Computed values

Calculations on TiPtS4 in P2/m with PBE+D3(BJ) (remark: doubtful: the gap is so narrow that the bands may be inverted) yield a mean electron effective mass of 0.41 electron masses.